Simulation summary

When a zinc interstitial defect in cubic AlAs (defect charge +2, carrier-phonon scattering not included) is calculated with HSE06 (partly with r2SCAN force constants) + T-matrix and Boltzmann transport (remark: the same calculation in r2SCAN missed its lab check on dopants that give free carriers; the defect's scattering is probably a little low), the threshold defect concentration (lowering the lattice thermal conductivity at 300 K by 10%) is 3.8e+18 cm⁻³ and the threshold defect concentration (lowering the lattice thermal conductivity at 300 K by 50%) is 5e+19 cm⁻³.
We ran PBEsol (partly with r2SCAN force constants) + T-matrix and Boltzmann transport on a substitutional tantalum impurity at the silicon site in zinc-blende SiC (defect charge +1, carrier-phonon scattering not included) (remark: the same calculation in r2SCAN missed its lab check on dopants that give free carriers; the defect's scattering is probably a little low; from a small supercell, whose images affect the defect strongly) and found that its threshold defect concentration (lowering the lattice thermal conductivity at 300 K by 10%) is 1.1e+18 cm⁻³ and its threshold defect concentration (lowering the lattice thermal conductivity at 300 K by 50%) is 3.3e+19 cm⁻³.
We ran HSE06 (partly with r2SCAN force constants) + T-matrix and Boltzmann transport on a substitutional carbon impurity at the beryllium site in wurtzite BeO (q = +2, without phonon-carrier scattering, orientational average) (remark: the same calculation in r2SCAN missed its lab check on dopants that give free carriers; the defect's scattering is probably a little low) and found that its threshold defect concentration (lowering the lattice thermal conductivity at 300 K by 10%) is 6.4e+18 cm⁻³ and its threshold defect concentration (lowering the lattice thermal conductivity at 300 K by 50%) is 9.5e+19 cm⁻³.
When As on B's site in zinc-blende BP [F-43m] (charge +1, 1 unpaired electron, no free-carrier scattering) is calculated with r2SCAN + T-matrix and Boltzmann transport (remark: this method missed its lab check on dopants that give free carriers; leaves out scattering by the defect's spin or reorientation), the threshold defect concentration (lowering the lattice thermal conductivity at 300 K by 10%) is 1.1e+18 cm⁻³ and the threshold defect concentration (lowering the lattice thermal conductivity at 300 K by 50%) is 2.9e+19 cm⁻³.
We ran r2SCAN + T-matrix and Boltzmann transport on a substitutional phosphorus impurity at the gallium site in zinc-blende GaAs [F-43m] (q = +1, S = 1/2, no scattering by free electrons or holes) (remark: this method missed its lab check on dopants that give free carriers; the defect's scattering is probably a little low; leaves out scattering by the defect's spin or reorientation) and found that its threshold defect concentration (lowering the lattice thermal conductivity at 300 K by 10%) is 2.8e+18 cm⁻³ and its threshold defect concentration (lowering the lattice thermal conductivity at 300 K by 50%) is 5.8e+19 cm⁻³.
When a substitutional bismuth impurity at the zinc site in zincite (ZnO) (q = +1, without phonon-carrier scattering, orientational average) is calculated with r2SCAN + T-matrix and Boltzmann transport (remark: this method missed its lab check on dopants that give free carriers; the defect's scattering is probably a little low), the threshold defect concentration (lowering the lattice thermal conductivity at 300 K by 10%) is 4.2e+18 cm⁻³ and the threshold defect concentration (lowering the lattice thermal conductivity at 300 K by 50%) is 9.4e+19 cm⁻³.
When a substitutional gallium impurity at the silicon site in beta-Si3N4 (q = -1, without phonon-carrier scattering, orientational average) is calculated with HSE06 (partly with r2SCAN force constants) + T-matrix and Boltzmann transport (remark: the same calculation in r2SCAN missed its lab check on dopants that give free carriers; the defect's scattering is probably a little low; this method makes the pure crystal's conductivity far too high; a defect's relative effect may be much too large), the threshold defect concentration (lowering the lattice thermal conductivity at 300 K by 10%) is 5e+18 cm⁻³ and the threshold defect concentration (lowering the lattice thermal conductivity at 300 K by 50%) is 7.8e+19 cm⁻³.
When Mg on Al's site in wurtzite AlN [P63mc] (charge -1, no free-carrier scattering, averaged over directions) is calculated with r2SCAN + T-matrix and Boltzmann transport (remark: this method missed its lab check on dopants that give free carriers; the defect's scattering is probably a little low), the threshold defect concentration (lowering the lattice thermal conductivity at 300 K by 10%) is 4.2e+19 cm⁻³ and the threshold defect concentration (lowering the lattice thermal conductivity at 300 K by 50%) is 6.7e+20 cm⁻³.
We ran HSE06 (partly with r2SCAN force constants) + T-matrix and Boltzmann transport on a substitutional germanium impurity at the zinc site in rhombohedral ZnInGaO4 [R3m] (modeled as ordered, net charge +2 per defect, ignoring phonon scattering by free carriers, mean over all directions) (remark: the same calculation in r2SCAN missed its lab check on dopants that give free carriers; the defect's scattering is probably a little low; the real, disordered material conducts heat much less well) and found that its threshold defect concentration (lowering the lattice thermal conductivity at 300 K by 10%) is 4.5e+19 cm⁻³.
We ran r2SCAN + T-matrix and Boltzmann transport on a substitutional aluminum impurity at the germanium site in tetragonal GeO2 (q = -1, without phonon-carrier scattering, orientational average) (remark: this method missed its lab check on dopants that give free carriers; the defect's scattering is probably a little low) and found that its threshold defect concentration (lowering the lattice thermal conductivity at 300 K by 10%) is 1.5e+20 cm⁻³.
When a substitutional sodium impurity at the aluminum site in corundum (Al2O3) (q = -2, without phonon-carrier scattering, orientational average) is calculated with HSE06 (partly with r2SCAN force constants) + T-matrix and Boltzmann transport (remark: the same calculation in r2SCAN missed its lab check on dopants that give free carriers; the defect's scattering is probably a little low), the threshold defect concentration (lowering the lattice thermal conductivity at 300 K by 10%) is 6.7e+19 cm⁻³.
We ran PBEsol (partly with r2SCAN force constants) + T-matrix and Boltzmann transport on a silicon interstitial defect in 3C-GaP (defect charge +2, carrier-phonon scattering not included) (remark: the same calculation in r2SCAN missed its lab check on dopants that give free carriers; the defect's scattering is probably a little low; from a small supercell, whose images affect the defect strongly) and found that its threshold defect concentration (lowering the lattice thermal conductivity at 300 K by 10%) is 6.7e+18 cm⁻³ and its threshold defect concentration (lowering the lattice thermal conductivity at 300 K by 50%) is 1e+20 cm⁻³.